Calculated properties

1. C on O's site with added F near the interface of amorphous HfO2 on amorphous InGaZnO4, 6.1 Å into the amorphous InGaZnO4 from interface 1: HISS (remark: one site in one model; a metastable level in HSE06; includes a wider rearrangement of the stack; the same calculation in HSE06 missed its lab check) (+4/+3) charge transition level above the VBM of amorphous InGaZnO4 1.22 eV
2. the reactant complex of the gas-phase insertion Mo((CH3)3CN)2Cl2 + SiCl2 → Mo((CH3)3CN)2(SiCl3)Cl, singlet: r2SCAN-D4//ωB97X-D3(BJ) (remark: not checked against measurements) H_rel (298 K, separated reactants as zero) -41.0 kJ/mol
3. fluorine-passivated α-Al2O3(0001) with 10.2 fluorine atoms per nm², reaction Al(dmae)2* + F* → Al vacancy + AlF(dmae)2(g) (dmae = 2-dimethylaminoethoxide) at a top Al atom (originally bonded to 3 F and 3 O), restructured surface, 1.37 nm² supercell: HSE06-D3(BJ)//r2SCAN+rVV10 (remark: not checked against measurements; the surface has many rebuilt forms, and lower ones may exist) desorption energy (E_des) of the etch product 6.45 eV
4. monoclinic Ga2O3, F-Li pair (F(O)–Li(Ga)), charge 0, spin 1/2, on the Ga site with 4 O at a mean 1.84 Å and the O site with 3 Ga at a mean 1.91 Å, about C1 symmetry, nucleus: Li with 3 O at 1.82 to 1.95 Å and 1 F at 1.93 Å, part of the defect, 1.95 Å from the atom with the most spin: r2SCAN on HSE06 geometries isotropic HFCC of ⁷Li -2.69 MHz, anisotropic ⁷Li hyperfine constant b (A∥ = a + 2b) 2.58 MHz, quadrupole coupling constant χ(⁷Li) 0.18 MHz, site spin magnetisation (Voronoi-cell integration) -0.004 electrons
5. α-cristobalite SiO2(101) surface with 4.9 single silanol groups per nm², band of the antisymmetric N-C stretch of CH3 bonded to N (3 modes per cell) at the reacting site after the step La-O-H* + Hf(NMe2)4 → La-O-Hf(NMe2)3* + HNMe2 (earlier: LaCp3 binds at O-H and loses Cp as CpH, then H2O replaces the grafted group's Cp with OH, releasing CpH (twice)), lateral cell size 1.6 nm²: DFT-PBEsol (remark: such values missed their lab check in r2SCAN+rVV10; another conformer than in r2SCAN+rVV10; other bonds also changed, which the equation doesn't show; the product may have lower forms) mean harmonic wavenumber weighted by IR intensity 1169 cm^-1
6. aqueous cleavage of the Si-H bond of SiH(NH2)2-H (a cluster model of hydrogen-rich nitride or polysilazane) by HF, explicit solvation by 3 further H2O, 1 mol dm⁻³ etchant, by an associative mechanism: PBE0-D3(BJ)/SMD//B3LYP-D4 (remark: this method missed its lab check; the change with temperature is unreliable; probably overstates the barrier, as another protonated group would leave first) log10 of the pseudo-first-order Eyring rate constant per bond in s⁻¹ at 80 °C and 1 mol/L etchant 0.9
7. NZr (Fm-3m), Br at an interstitial site (Br(i)), minimum-energy Br_N kick-out configuration, Br adjacent to 4 N and 6 Zr, N host atoms displaced from lattice sites, Br delivered from HBr with release of H2: r2SCAN+rVV10 on rescaled r2SCAN geometries (remark: not checked against measurements; the small cell strains the interstitial, raising its energy) dissolution energy neglecting zero-point vibrations 9.29 eV, solution energy E_sol with r²SCAN ZPE 9.31 eV
8. freestanding ZrO2 membrane with (100) faces and 6 cation layers, derived from the polar oIII polymorph (Pca2_1), polar c axis, 1×2 surface cell (51 Å²), unpassivated, 2 In_Zr + 1 V_O per cell, In in the subsurface (second) cation layer: r2SCAN on r2SCAN+rVV10 geometries (remark: the same calculation in r2SCAN+rVV10 missed its lab check; the doped film is only metastable with the dopants in the middle; includes a rearrangement of a face with the dopants in the middle) In segregation energy relative to the film center, negative when favorable -0.116 eV per In
9. β-ZrF4(100) with one ZrF4 adunit, reaction ZrBr3* + F* + HBr(g) → ZrBr4* + HF(g) at the added Zr atom (originally bonded to 6 F), lateral cell area of 1.54 nm²: r2SCAN+rVV10 (remark: not checked against measurements; a state may be metastable) reaction energy ΔE for taking up the ligand 0.54 eV
10. aqueous cleavage of the Ti-N bond of Ti(OOH)(OH)2-NHTi(OH)3 (a cluster model of titanium nitride in peroxide) by HCl, pathway with the new ligand coordinating to the metal first, 3 additional explicit waters, preformed etchant complex at 1 mol/L: ωB97M-V/C-PCM//B3LYP-D4 (remark: this method missed its lab check; includes the metal's uptake of water; the metal may hold too few waters; forms with a further bridge, which can be much lower, were left out) Gibbs energy change ΔG for forming the prereaction complex from the separated reactants at 25 °C -74.8 kJ/mol, first transition-state free energy referenced to the reactants at infinite separation (titanium–chlorine bond formation, 25 °C) -38.5 kJ/mol, ΔG of the product complex vs. separated reactants (25 °C) -130.0 kJ/mol
11. gas-phase dissociation CoCp(CO)(OH2) → CoCp(CO) + H2O: ωB97M-V//ωB97X-D3(BJ) (remark: not checked against measurements; a ground state's spin is unsure) bond dissociation energy at 0 K 0.31 eV
12. amorphous InGaZnO4 slab bearing 6.9 OH per square nanometer of surface, those unreacted O-H bonds that were held in place (5 per cell) around the step O-H* + O-HfCl3* → (O)2HfCl2* + HCl (earlier: HfCl4 binds at O-H and loses Cl as HCl), lateral cell size 1.2 nm²: finite-field PBEsol (remark: not checked against measurements; one small patch, and a learned potential made the glass; the product may have lower forms; each bond is taken as a local mode) integrated molar absorption coefficient summed over their IR stretching bands (after the step, field normal to the surface) 116 km/mol
13. gas-phase dissociation AlMe3(NMe3) → AlMe2(NMe3) + CH3: CCSD(T)//ωB97X-D3(BJ) (remark: not checked against measurements) bond dissociation energy at 0 K 3.68 eV
14. Zn at the Σ11 (113)[1-10] symmetric tilt grain boundary in bcc Mo, substituting for Mo 1.5 Å from the boundary plane, one solute atom per 0.99 nm²: DFT-r2SCAN (remark: this method missed its lab check) E_seg vs. substitutional solute in bulk Mo (E_seg < 0: segregation favored) -0.46 eV
15. bare cubic TaN(100), distorted, C atom (bonded to 3 H and N; C-N 1.45 Å) of intact adsorbed Sn(NMe2)4, coverage 0.65 per nm²: r2SCAN on r2SCAN+rVV10 geometries (remark: the thin slab distorts; the surface is metastable, as it has a lower form; at best metastable, as a reacted form is lower; the hole is probably overscreened in this small cell; a charge-transfer final state, so the main line may lie higher) net Bader charge of the core-ionized carbon atom, core-hole charge included -0.80 e, Bader electron gain ΔN of the adsorbate in response to core ionization (overestimates the transferred charge) 0.75
16. free-standing (001) slab of antipolar orthorhombic (Pbca) ZrO2 with 6 cation layers, hkl in the 10.1 × 5.3 × 5.1 Å cell setting, NH-for-O substitution at 2 per 53 Å² on each face: r2SCAN on r2SCAN+rVV10 geometries (remark: not checked against measurements; the bare film is only metastable) E(products) − E(reactants) per O replaced by NH when the bare slab reacts with NH3 and liberates H2O 1.157 eV
17. cyclo[C(CH2)CHCHCHCH]* on ZrSi2(021), Si termination, indexed with c < a < b: detailed balance with unit sticking on optB88-vdW//rev-vdW-DF2 (remark: the same calculation in rev-vdW-DF2 missed its lab check on binding energies) log10(k_des/s⁻¹) at 200 °C -5.7, log10(k_des/s⁻¹) at 300 °C -1.6, log10(k_des/s⁻¹) at 400 °C 1.3
18. bare ruthenium (0001) substrate, band of the symmetric stretch of H bonded to Ru and Si (mixed with the antisymmetric stretch of H bonded to Ru and Si; 2 modes per cell) at the reacting site after the step SiH3(NiPr2) → SiH3* + NiPr2*, lateral cell size 1.0 nm²: r2SCAN+rVV10 (remark: the product may have lower forms) weight of the assigned motion in the band 70 %
19. SiI3CH3* → SiI2CH3* + I* on the Si-terminated Mo5Si3(110) surface: RPBE//rev-vdW-DF2 (remark: DFT didn't follow the whole path) saddle-point energy with respect to the gaseous reactant 0.62 eV
20. amorphous Ta2O5 bearing 4.7 OH groups per square nanometer, surface O atom (bonded to Ta, and to Ti of the adsorbate; 1.0 Å below the adsorbate-free surface's top heavy atom) beside the adsorbed product of the step O-H* + O-Ti(NMe2)3* → (O)2Ti(NMe2)2* + HNMe2 (earlier: Ti(NMe2)4 binds at O-H and loses NMe2 as HNMe2), θ = 0.79 nm⁻²: r2SCAN+rVV10 (remark: one small patch, and a learned potential made the glass; the surface is metastable, as it has a lower form; the product may have lower forms) O-Ta bond distance 1.91 Å, length of the O-Ti bond to the adsorbed species 1.84 Å
21. Al(C2H5)3* on Al/Sc-terminated Al3Sc(111) bearing 2.5 pre-adsorbed N,N′-dimethylacetamidinate (Me-amd) ligands per nm², 2.03 nm² cell, Me-amd: N,N'-dimethylacetamidinate: optB88-vdW//rev-vdW-DF2 (remark: the same calculation in rev-vdW-DF2 missed its lab check on clean surfaces; the layer rearranges into a higher form than its reference, and a lower one may exist; the clean surface's cell may differ in width) adsorption energy difference from the bare surface (positive if weaker) 0.39 eV
22. polar Pca2₁ ZrO2 with cation-site fractions of 3.12% Al and 3.12% V, zero pressure, one Zr30AlVO64 SQS: r2SCAN+rVV10 (remark: not checked against measurements) VRH bulk modulus 191 GPa, arithmetic mean of the Voigt and Reuss shear moduli 95 GPa
23. a-Si3N4 (NH2 areal density = 4.3 nm⁻², NH areal density = 4.3 nm⁻²), etch step (*N)SiF3 + HF(g) + HF(g) → *NH + HF(g) + SiF4(g) (HF breaking the last Si-N back bond, with a second HF as the proton's relay; once the site has reacted with 2 HF), reacting Si initially has nearest neighbors F at 1.57, 1.58 and 1.59 Å and N at 1.68 Å and loses its bond to the one at 1.68 Å, 1.16 nm² cell: RPBE//r2SCAN+rVV10 (remark: not checked against measurements; a better way to the gas may need less; its edge-sharing tetrahedra may be unusually reactive; one patch of a glass that a learned potential made; one site of one small amorphous model; the by-product is still bonded; the reference surface relaxed to a lower form; the surface is metastable, as it has a lower form) E_des (both gaseous products together) -0.59 eV
24. monoclinic HfO2 (P21/c), Ca-S pair (Ca(Hf)–S(O)), charge -2, on the O site with 3 Hf at 2.04 to 2.14 Å, atom: S with 4 Hf at 2.37 to 3.13 Å, 8 O at 2.66 to 3.04 Å and 1 Ca at 2.70 Å, part of the defect: HSE06 ΔSCF on r2SCAN geometries (remark: such values missed their lab check, which had only other elements) S 2p XPS chemical shift vs. S on the O site (q = 0) -0.66 eV
25. freestanding HfO2 membrane with (010) faces and 6 cation layers, derived from the polar oIII polymorph (Pca2_1), polar axis c, 2×1 cell, bare, doped with 1 Ti for Hf per 53 Å² cell, dopants in the outermost cation layer at the face with the higher vacuum level before doping: PBEsol on r2SCAN+rVV10 geometries (remark: the same calculation in r2SCAN+rVV10 missed its lab check) segregation energy relative to the slab center (negative = favorable) -0.748 eV per Ti
26. bulk InSb (F-43m) in which 1.56% of the antimony sites are occupied by sulfur (impurity density 2.3×10²⁰ cm⁻³), without spin-orbit coupling, r2SCAN+rVV10 cell size and shape kept as before doping, periodically spaced neutral dopants: TASK on r2SCAN geometries (remark: the same calculation in HSE06 missed its lab check; the Fermi level is uncertain; the sampled k-points may miss some valleys) E_F − E_V 1.280 eV, shift of the absorption edge to higher energy 0.941 eV
27. otherwise saturated H/Si(001)-(2×1) surface, reaction In(CH3)3(g) → In(CH3)2* + CH3* (dissociative adsorption) at the two atoms of one dimer (bare Si and bare Si), periodic cell with a 2.36 nm² cross section: HSE06-D3(BJ)//r2SCAN+rVV10 (remark: its k-points omit Γ, so the gap may be too wide) calculated thin-slab band gap including surface states before the reaction 1.56 eV, highest occupied level of the slab relative to the vacuum level before the reaction -5.34 eV, pre-reaction slab LUMO (vs. vacuum) -3.78 eV, calculated E_gap (thin slab, incl. surface states, products adsorbed) 2.40 eV
28. wurtzite AlN (P63mc), Si-Zn pair (Si(Al)–Zn(Al)), charge 0, C1 symmetry, atom: the defect's Si, with 4 N as neighbours: DFT-r2SCAN maximum eigenvalue of the atom's 3×3 on-site Hessian block (all other atoms frozen) 35.4 eV/Å², intermediate principal value of the onsite force-constant tensor Φ_ii (all other atoms clamped) 30.1 eV/Å², self-force constant along the softest principal axis with the rest of the lattice frozen 28.9 eV/Å²
29. amorphous In-Zn mixed oxide with a molar In-to-Zn ratio of 1:1, H atom (neighbours Zn at 1.59 Å (which has 3 O), Zn at 1.78 Å (3 O); nearest O at 2.58 and 2.63 Å) at an O vacancy with one H 2.2 Å away (charge -1; as H on metal; the missing O was bonded to 2 In and 1 Zn; the metals nearest to the vacant site are In at 1.6 Å, In at 1.8 Å, Zn at 2.3 Å, In at 3.2 Å and In at 3.3 Å): LAK on r2SCAN geometries (remark: such values missed their lab check, which had only other elements; a learned potential made the glass; the structure isn't a minimum in HSE06; it may ionize in a larger cell; metals trap two of the electrons, and in HSE06 such forms are almost never as stable as charge +1) ²H quadrupole coupling C_Q (eQV_zz/h) 0.055 MHz, EFG tensor asymmetry 0.59
30. adsorbate-free anatase TiO2(101), reaction SiH2Cl2 → SiH2Cl* + Cl* (dissociative adsorption), periodic cell with a 1.16 nm² cross section: RPBE//r2SCAN+rVV10 (remark: r2SCAN+rVV10 missed its lab check on barriers; other bonds change too) activation energy E_a measured from the adsorbed state 0.23 eV, transition-state energy relative to the separated reactants 0.52 eV, E_a,rev from an intermediate 0.61 eV, effective barrier (largest climb from any state to a later one along the reaction path) 0.52 eV
31. polar orthorhombic (Pca21) ZrO2 with Si on 3.12% of the cation sites and Ce on 3.12% of the cation sites, stress-free, one quasi-random Zr30SiCeO64 cell: DFT-HSE06 (remark: not checked against measurements) calculated E_gap (counting any defect levels) 4.15 eV
32. P6_3mc AlN with a substitutional Si_Al concentration of 6.7×10²⁰ cm⁻³ (1.39% of Al sites), periodic neutral doping, host r2SCAN lattice, single mirror plane at the site, without spin-orbit coupling: LAK on r2SCAN geometries (remark: not checked against measurements; another form is close in energy, and other methods may prefer it) doping-induced shift of the lowest sublevel of the split conduction band edge (majority spin) -1.205 eV, spectral weight carried by the lowest component of the split majority-spin conduction band edge 9 %, doping-induced shift of the second-lowest sublevel of the split conduction band edge (majority spin) 0.027 eV, spectral weight of level 2 (second-lowest in energy) of the split conduction band edge, majority spin 89 %